Calculated properties

HfPd8Al2 (Immm), neutral Pd vacancy (next to 2 Al, 2 Hf and 8 Pd), 33-atom cell, from the pure elements by HSE06 (remark: doubtful: it includes the strain energy of another functional's geometry) -> formation enthalpy 1.6 eV
CaGaAl2, thin film exposing the (001) face, about 11 Å thick (on the ordered crystal's own axes), with Mg for the outermost Al by PBEsol -> mean nearest-neighbour (NN) spacing 2.685 angstrom, vertical height h between the lowest and highest atoms 10.37 angstrom, nearest-neighbour distance from a substitution site to the rest of the slab 2.659 angstrom
NbAu3 (P4/mmm, tetragonal), Zn on the Au site (next to 8 Au and 4 Nb), 1 in 24 by r²SCAN+SOC -> D(E) averaged from about 0.4 eV below to about 0.4 eV above E_F 0.530 states/eV per atom
Hf5ZrC3N3 (P3m1, trigonal), neutral N-site vacancy (site 1 of 3), 36-atom cell by PBEsol -> D(E) averaged from about 0.4 eV below to about 0.4 eV above E_F 0.238 states/eV per atom